Task: estimate the r2SCAN+rVV10 result for atomic O adsorbed on bare Cu(100) (coverage 0.99 per nm²).
Answer: shortest O_ads–Cu_surf bond distance 1.96 Å